Simulation summary

## PtSe (P42/m), neutral Pt vacancy (site 2 of 3), 32-atom cell
WC results
calculated energy of the lowest unoccupied state relative to the highest occupied state: 0.000 eV

## Ga16Al8As4BiSb19 (P3m1)
LDA results
calculated energy of the lowest unoccupied state relative to the highest occupied state: 0.000 eV

## Ga6AlSb7 (R3)
optB88-vdW results
calculated energy of the lowest unoccupied state relative to the highest occupied state: 0.119 eV

## Mg2SiO4 (magnesium orthosilicate) (Cmc2_1), Pd incorporated on the Si sublattice (Pd_Si), 16.7% Pd
PBEsol results
calculated energy of the lowest unoccupied state relative to the highest occupied state: 1.577 eV

## PtLa2N2 (I4/mmm), As incorporated on the N sublattice (As_N), 1 in 10
r2SCAN results
calculated energy of the lowest unoccupied state relative to the highest occupied state: 0.000 eV

## PtCoF6 (R-3), Cr incorporated on the Co sublattice (Cr_Co), 1 in 4
PBEsol results
calculated energy of the lowest unoccupied state relative to the highest occupied state: 0.000 eV

## FeLiO3 (P1), Ru incorporated on the Fe sublattice (Ru_Fe) (site 2 of 2), 1 in 6
OFR2 results
remark: not the ground state
calculated energy of the lowest unoccupied state relative to the highest occupied state: 0.000 eV

## beta-yttrium pyrosilicate (C2/m), B incorporated on the Si sublattice (B_Si), 1 in 6
DD-r2SCANH results
calculated energy of the lowest unoccupied state relative to the highest occupied state: 4.655 eV
net magnetic moment of the simulation cell (spin only): 1 Bohr magnetons
largest on-site spin moment: 0.721 Bohr magnetons

## Sn3Pb5SSe7 (Pm), neutral Pb antisite on the Se site (Pb_Se) (site 1 of 7), 32-atom cell
HSE06 results
calculated energy of the lowest unoccupied state relative to the highest occupied state: 0.000 eV

## wurtzite ZnSe (P63mc), Si substituting for Zn, 1 in 18
r2SCAN results
calculated energy of the lowest unoccupied state relative to the highest occupied state: 0.834 eV

## ordered W0.5Mo0.5S0.5Se1.5 (P-6m2), Sb incorporated on the Mo sublattice (Sb_Mo), 1 in 6
HISS results
remark: doubtful: the moment doesn't fit the electron count, so bands are partly filled on this k-mesh
calculated energy of the lowest unoccupied state relative to the highest occupied state: 0.000 eV
net magnetic moment of the simulation cell (spin only): 0.778 Bohr magnetons
largest on-site spin moment: 0.385 Bohr magnetons

## Pt4BaAs6 (C2/c), Si incorporated on the As sublattice (Si_As) (site 1 of 3), 8.33% Si
SCAN results
calculated energy of the lowest unoccupied state relative to the highest occupied state: 0.000 eV

## Y3Sc4N7 (Immm), C substituting for N (site 3 of 4), 1 in 14
LDA results
calculated energy of the lowest unoccupied state relative to the highest occupied state: 0.000 eV

## pyrite platinum pernitride, Mn incorporated on the Pt sublattice (Mn_Pt), 25% Mn
LDA (VWN) results
calculated energy of the lowest unoccupied state relative to the highest occupied state: 0.000 eV

## ordered Mg0.4Cd0.6Se0.4Te0.6 (I-4m2), Na incorporated on the Mg sublattice (Na_Mg), 1 in 6
DD-PBE0 results
calculated energy of the lowest unoccupied state relative to the highest occupied state: 0.000 eV

## BiY3O7 (Cmcm)
PBEsol results
calculated energy of the lowest unoccupied state relative to the highest occupied state: 1.321 eV

## GaCr3Mg2S8 (R-3m), neutral Cr antisite on the Mg site (Cr_Mg), 28-atom cell
SOGGA results
remark: not the ground state
calculated energy of the lowest unoccupied state relative to the highest occupied state: 0.000 eV

## CdBeSSe (P3m1), neutral Cd vacancy (V_Cd), 36-atom cell
HSE06 results
calculated energy of the lowest unoccupied state relative to the highest occupied state: 0.000 eV

## Lu2O3 (lutetia) (R-3c), N incorporated on the O sublattice (N_O), 1 in 18
DD-RSH-CAM results
calculated energy of the lowest unoccupied state relative to the highest occupied state: 4.000 eV
net magnetic moment of the simulation cell (spin only): 1 Bohr magnetons
largest on-site spin moment: 0.566 Bohr magnetons

## Hg7STe6 (I-4m2)
HSE06 results
calculated energy of the lowest unoccupied state relative to the highest occupied state: 0.000 eV

## AlRbC2O6 (R-3), Co incorporated on the Al sublattice (Co_Al), 1 in 4
HSE06 results
calculated energy of the lowest unoccupied state relative to the highest occupied state: 2.694 eV
net magnetic moment of the simulation cell (spin only): 4 Bohr magnetons
largest on-site spin moment: 3.196 Bohr magnetons

## Au3RbSi (R3), neutral Au vacancy (V_Au), 35-atom cell
PBEsol results
calculated energy of the lowest unoccupied state relative to the highest occupied state: 0.000 eV

## InCu4La (F-43m), neutral La antisite on the Cu site (La_Cu), 24-atom cell
mBEEF results
calculated energy of the lowest unoccupied state relative to the highest occupied state: 0.000 eV

## NiBa3O4 (R-3c), Na incorporated on the Ni sublattice (Na_Ni), 1 in 4
HSE06 results
calculated energy of the lowest unoccupied state relative to the highest occupied state: 0.610 eV
net magnetic moment of the simulation cell (spin only): 7 Bohr magnetons
largest on-site spin moment: 1.775 Bohr magnetons